Calculations on half-Heusler LiZnAs (F-43m) with r²SCAN yield a D_calc of 4.748 g cm⁻³, an avg. NN distance rNN of 2.557 Å, a lattice constant a of 5.906 Å and an avg. distance from Zn to its 4 NNs of 2.557 Å. In the lab, it shows a density of 4.58 g/cm³ (zincblende) and a = 5.94 Å (C1). With r²SCAN, we obtain for orthorhombic InGa2AlSb2As2 (#38) a D_calc of 5.135 g cm⁻³, an avg. NN distance rNN of 2.554 Å, a lattice constant a of 4.261 Å, a lattice constant b of 8.490 Å, a cell length c of 12.06 Å and an avg. distance from Sb to its 4 NNs of 2.669 Å. With r²SCAN, we obtain for tetragonal SrPbBr2Cl2 (#115) a D_calc of 4.651 g cm⁻³, an avg. NN distance rNN of 3.031 Å, a lattice constant a of 5.091 Å, a cell length c of 7.239 Å, an avg. distance from Cl to its 4 NNs of 3.127 Å and an avg. distance from Br to its 4 NNs of 3.126 Å. Calculations on tetragonal NbNi2Si2 (#127) with r²SCAN yield a D_calc of 7.177 g cm⁻³, an avg. NN distance rNN of 2.431 Å, a lattice constant a of 6.862 Å, a cell length c of 2.618 Å and a mean distance d_avg of the 14 nearest atoms from the Nb site of 2.806 Å. Calculations on Mg2Cd3S5 (Imm2) with r²SCAN yield a D_calc of 3.739 g cm⁻³, an avg. NN distance rNN of 2.486 Å, a lattice constant a of 4.095 Å, a lattice constant b of 20.48 Å, a cell length c of 5.785 Å and an avg. distance from Cd to its 4 NNs of 2.541 Å. With r²SCAN, we obtain for RbNa2BiBr6 (R3) a D_calc of 3.917 g cm⁻³, an avg. NN distance rNN of 2.942 Å, a lattice constant a of 7.625 Å, a cell length c of 20.71 Å and a mean distance d_avg of the 6 nearest atoms from the Rb site of 3.443 Å. Calculations on orthorhombic NbTiMo4 (#65) with r²SCAN yield a D_calc of 9.065 g cm⁻³, an avg. NN distance rNN of 2.714 Å, a lattice constant a of 4.471 Å, a lattice constant b of 9.616 Å, a cell length c of 4.470 Å and a mean distance d_avg of the 8 nearest atoms from the Ti site of 2.782 Å. With rVV10, we obtain for trigonal Mo2TiS3Se3 (#156) a D_calc of 5.262 g cm⁻³, an avg. NN distance rNN of 2.489 Å, a lattice constant a of 3.381 Å, a cell length c of 18.26 Å and a mean distance d_avg of the 6 nearest atoms from the Mo site of 2.528 Å. With r²SCAN, we obtain for AlGa2N3 (Imm2) a D_calc of 5.206 g cm⁻³, an avg. NN distance rNN of 1.907 Å, a lattice constant a of 3.154 Å, a lattice constant b of 9.462 Å, a cell length c of 4.456 Å and a mean distance d_avg of the 4 nearest atoms from the Ga site of 1.952 Å. Calculations on orthorhombic barium orthothiosilicate (Ba2SiS4) (#40) with HSE yield a D_calc of 3.565 g cm⁻³, an avg. NN distance rNN of 2.382 Å, a lattice constant a of 10.16 Å, a lattice constant b of 10.68 Å, a cell length c of 7.400 Å and a mean distance between the Ba site and its first-shell neighbors of 3.187 Å. Experiment gives Ba2SiS4 (orthorhombic, Pnma) a density of 3.936 g/cm³ (single crystal, X-ray density). Calculations on hexagonal TiCd2 (#191) with r²SCAN yield a D_calc of 7.641 g cm⁻³, an avg. NN distance rNN of 2.839 Å, a lattice constant a of 4.759 Å, a cell length c of 3.021 Å and a mean distance d_avg of the 11 nearest atoms from the Cd site of 3.009 Å. Calculations on trigonal HfTaN (#156) with r²SCAN yield a D_calc of 14.49 g cm⁻³, an avg. NN distance rNN of 2.213 Å, a lattice constant a of 3.139 Å, a cell length c of 5.014 Å and a mean distance d_avg of the 3 nearest atoms from the Ta site of 2.202 Å. With HSE, we obtain for tetragonal CsK4CuO2S (#123) a D_calc of 2.695 g cm⁻³, an avg. NN distance rNN of 2.496 Å, a lattice constant a of 5.245 Å, a cell length c of 9.337 Å and a mean distance d_avg of the 2 nearest atoms from the Cs site of 2.880 Å. With r²SCAN, we obtain for rhombohedral Zn3In2O6 (#160) a D_calc of 6.191 g cm⁻³, an avg. NN distance rNN of 1.998 Å, a lattice constant a of 3.409 Å, a cell length c of 41.71 Å and a mean distance between the In site and its first-shell neighbors of 2.146 Å. Calculations on monoclinic SnZr3SeTe7 (#6) with r²SCAN+D3(BJ) yield a D_calc of 6.056 g cm⁻³, an avg. NN distance rNN of 2.850 Å, a lattice constant a of 7.036 Å, a lattice constant b of 3.955 Å, a cell length c of 13.44 Å and a lattice angle β of the conventional cell of 90.39 deg. With r²SCAN, we obtain for RbLiCdSe2 (I-4m2) a D_calc of 4.432 g cm⁻³, an avg. NN distance rNN of 2.872 Å, a lattice constant a of 4.343 Å, a cell length c of 14.41 Å and a mean distance d_avg of the 4 nearest atoms from the Se site of 2.666 Å.